First-principles data

r2SCAN+U+rVV10 predicts that monoclinic Mn₅VCl₁₂ (space group C2/m, monoclinic) has a number of electrons in occupied 3d states per Mn atom of 5.2, a normalized first moment of the occupied Mn 3d projected density of states about the VBM of -3.83 eV, a number of electrons in occupied 3d states per V atom of 3.6, a normalized first moment of the occupied V 3d projected density of states about the VBM of -0.78 eV, a number of electrons in occupied 3p states per Cl atom of 5.6 and a normalized first moment of the occupied Cl 3p projected density of states about the VBM of -3.68 eV.
hybrid DFT (HSE06) gives orthorhombic Zn₂PaPuO₈ (space group Cmmm, orthorhombic) a theoretical smallest direct gap of 2.26 eV.